Na2Fe2OSe2 (space group I4/mmm) / r2SCAN / Na root mean square displacement (1D RMSD) at 0 K 0.069 Å / Fe root mean square displacement (1D RMSD) at 0 K 0.049 Å / O root mean square displacement (1D RMSD) at 0 K 0.059 Å / Se root mean square displacement (1D RMSD) at 0 K 0.043 Å
Cs2KMoF6 (space group Fm-3m) / r2SCAN+U / Cs root mean square displacement (1D RMSD) at 0 K 0.049 Å / K root mean square displacement (1D RMSD) at 0 K 0.054 Å / Mo root mean square displacement (1D RMSD) at 0 K 0.038 Å / F root mean square displacement (1D RMSD) at 0 K 0.081 Å
Mg4As2O (space group I4/mmm) / r2SCAN / Mg root mean square displacement (1D RMSD) at 0 K 0.061 Å / As root mean square displacement (1D RMSD) at 0 K 0.041 Å / O root mean square displacement (1D RMSD) at 0 K 0.062 Å
rubidium chromate (Rb2CrO4) (space group Pnma) / r2SCAN / Rb root mean square displacement (1D RMSD) at 0 K 0.053 Å / Cr root mean square displacement (1D RMSD) at 0 K 0.045 Å / O root mean square displacement (1D RMSD) at 0 K 0.076 Å
Gd5Lu3O12 (space group I2_12_12_1) / r2SCAN / Gd root mean square displacement (1D RMSD) at 0 K 0.030 Å / Lu root mean square displacement (1D RMSD) at 0 K 0.029 Å / O root mean square displacement (1D RMSD) at 0 K 0.054 Å
YTe2 (space group P4/nmm) / r2SCAN+rVV10 / Y root mean square displacement (1D RMSD) at 0 K 0.045 Å / Te root mean square displacement (1D RMSD) at 0 K 0.042 Å
CdCrF6 (space group R-3) / r2SCAN+U / Cd root mean square displacement (1D RMSD) at 0 K 0.045 Å / Cr root mean square displacement (1D RMSD) at 0 K 0.043 Å / F root mean square displacement (1D RMSD) at 0 K 0.070 Å
Ca2ScTaO6 (space group P21/c) / r2SCAN / Ca root mean square displacement (1D RMSD) at 0 K 0.049 Å / Sc root mean square displacement (1D RMSD) at 0 K 0.039 Å / Ta root mean square displacement (1D RMSD) at 0 K 0.027 Å / O root mean square displacement (1D RMSD) at 0 K 0.057 Å
delta-strontium metasilicate / r2SCAN / Sr root mean square displacement (1D RMSD) at 0 K 0.041 Å / Si root mean square displacement (1D RMSD) at 0 K 0.043 Å / O root mean square displacement (1D RMSD) at 0 K 0.058 Å
DyAgSn (space group P6_3mc) / r2SCAN / Dy root mean square displacement (1D RMSD) at 0 K 0.035 Å / Ag root mean square displacement (1D RMSD) at 0 K 0.042 Å / Sn root mean square displacement (1D RMSD) at 0 K 0.036 Å
KNaSmNbO5 (space group P4/nmm) / r2SCAN / K root mean square displacement (1D RMSD) at 0 K 0.069 Å / Na root mean square displacement (1D RMSD) at 0 K 0.058 Å / Sm root mean square displacement (1D RMSD) at 0 K 0.033 Å / Nb root mean square displacement (1D RMSD) at 0 K 0.033 Å / O root mean square displacement (1D RMSD) at 0 K 0.060 Å
SrBr2·H2O (space group Pnma) / r2SCAN / Sr root mean square displacement (1D RMSD) at 0 K 0.051 Å / O root mean square displacement (1D RMSD) at 0 K 0.073 Å / H root mean square displacement (1D RMSD) at 0 K 0.174 Å / Br root mean square displacement (1D RMSD) at 0 K 0.052 Å
Cd2TeS (space group P-4m2) / r2SCAN+rVV10 / Cd root mean square displacement (1D RMSD) at 0 K 0.048 Å / Te root mean square displacement (1D RMSD) at 0 K 0.042 Å / S root mean square displacement (1D RMSD) at 0 K 0.055 Å
Na2Pr4O2Cl9 (space group P21/m) / r2SCAN / Na root mean square displacement (1D RMSD) at 0 K 0.079 Å / Pr root mean square displacement (1D RMSD) at 0 K 0.037 Å / O root mean square displacement (1D RMSD) at 0 K 0.056 Å / Cl root mean square displacement (1D RMSD) at 0 K 0.063 Å
Ho2NiB4O10 (space group P21/c) / r2SCAN+U / Ho root mean square displacement (1D RMSD) at 0 K 0.028 Å / Ni root mean square displacement (1D RMSD) at 0 K 0.037 Å / B root mean square displacement (1D RMSD) at 0 K 0.048 Å / O root mean square displacement (1D RMSD) at 0 K 0.048 Å
cerium oxychloride (CeOCl) (space group P4/nmm) / r2SCAN+U / Ce root mean square displacement (1D RMSD) at 0 K 0.033 Å / O root mean square displacement (1D RMSD) at 0 K 0.056 Å / Cl root mean square displacement (1D RMSD) at 0 K 0.058 Å
LiCuO2 (space group C2/m) / r2SCAN / Li root mean square displacement (1D RMSD) at 0 K 0.090 Å / Cu root mean square displacement (1D RMSD) at 0 K 0.038 Å / O root mean square displacement (1D RMSD) at 0 K 0.057 Å
Ca2Bi2O2S3 (space group C2/m) / r2SCAN / Ca root mean square displacement (1D RMSD) at 0 K 0.051 Å / Bi root mean square displacement (1D RMSD) at 0 K 0.034 Å / O root mean square displacement (1D RMSD) at 0 K 0.059 Å / S root mean square displacement (1D RMSD) at 0 K 0.060 Å
kyanite-type Al2GeO5 / r2SCAN / Al root mean square displacement (1D RMSD) at 0 K 0.042 Å / Ge root mean square displacement (1D RMSD) at 0 K 0.032 Å / O root mean square displacement (1D RMSD) at 0 K 0.049 Å
C15 HfNi2 (space group Fd-3m) / r2SCAN / Hf root mean square displacement (1D RMSD) at 0 K 0.037 Å / Ni root mean square displacement (1D RMSD) at 0 K 0.041 Å
InGaAl2O6 (space group C2/c) / r2SCAN / In root mean square displacement (1D RMSD) at 0 K 0.036 Å / Ga root mean square displacement (1D RMSD) at 0 K 0.038 Å / Al root mean square displacement (1D RMSD) at 0 K 0.043 Å / O root mean square displacement (1D RMSD) at 0 K 0.054 Å
MoFeGe (space group F-43m) / r2SCAN / Mo root mean square displacement (1D RMSD) at 0 K 0.031 Å / Fe root mean square displacement (1D RMSD) at 0 K 0.035 Å / Ge root mean square displacement (1D RMSD) at 0 K 0.035 Å
MgFeAlO4 (space group P4_122) / r2SCAN+U / Mg root mean square displacement (1D RMSD) at 0 K 0.048 Å / Fe root mean square displacement (1D RMSD) at 0 K 0.038 Å / Al root mean square displacement (1D RMSD) at 0 K 0.043 Å / O root mean square displacement (1D RMSD) at 0 K 0.050 Å
Nb4CrSi3 (space group I4/mcm) / r2SCAN / Nb root mean square displacement (1D RMSD) at 0 K 0.032 Å / Cr root mean square displacement (1D RMSD) at 0 K 0.040 Å / Si root mean square displacement (1D RMSD) at 0 K 0.045 Å